{"formula": "monoclinic In4CsSb5", "sg": "Pm, monoclinic", "xc": "r²SCAN+rVV10", "remark": "with most of the surface rearranged", "mean surface energy of the equilibrium shape [J/m²]": 0.41, "share of the equilibrium shape on its main form of face [%]": 39, "flatness of the equilibrium shape": 1.52, "elongation of the equilibrium shape": 1.01, "sphericity of the equilibrium shape": 0.87, "formation energy of a 5 nm particle [eV per atom]": -0.135}
{"formula": "In8Ga6O21", "sg": "P63/m", "xc": "DFT-HSE06", "computed band gap [eV]": 3.14}
{"formula": "tetragonal SnPb4Cu2Ni4Zr4Mg", "sg": "I-4, tetragonal", "xc": "r²SCAN+rVV10", "density [g/cm³]": 9.37, "cohesive energy [eV/atom]": 4.69}
{"formula": "orthorhombic TiHf5Ba6O18(111) surface", "sg": "Amm2, orthorhombic", "xc": "DFT-r2SCAN", "surface energy [J/m²]": 1.38}
{"formula": "monoclinic Mg3Si4O10Cl2", "sg": "C2/m, monoclinic", "xc": "r²SCAN+U+rVV10", "density [g/cm³]": 3.01}
{"formula": "AgCuZrTe3", "sg": "C2/m", "xc": "r²SCAN+rVV10", "bulk modulus [GPa]": 43}
{"formula": "rhombohedral InHgAsSe(11-20) surface", "sg": "R3m, rhombohedral", "xc": "r²SCAN+rVV10", "surface energy [J/m²]": 0.48}
{"formula": "monoclinic MgAgNaSiO4", "sg": "Pc, monoclinic", "xc": "DFT-r2SCAN", "density [g/cm³]": 4.02, "energy above competing phases [meV/atom]": 25, "cohesive energy [eV/atom]": 5.02}
{"formula": "monoclinic NbSe3Br", "sg": "C2/m, monoclinic", "xc": "r²SCAN+rVV10", "volume [Å³ per atom]": 26.8}
{"formula": "Ca3Mg5F16", "sg": "C2/c", "case": "(91-1) surface", "xc": "r²SCAN+rVV10", "surface energy [J/m²]": 0.78}
{"formula": "tetragonal HgFe2Mn", "sg": "P4/nmm, tetragonal", "xc": "DFT-r2SCAN", "largest atomic moment [μB]": 3.77, "magnetisation [T]": 1.80, "size of the spin polarisation at Fermi level [%]": 46, "lead of parallel spins over the best other order [meV per magnetic atom]": 10}
{"formula": "monoclinic Tl2CS3", "sg": "C2/c, monoclinic", "xc": "DD-RSH-CAM with spin-orbit coupling", "computed band gap [eV]": 2.34}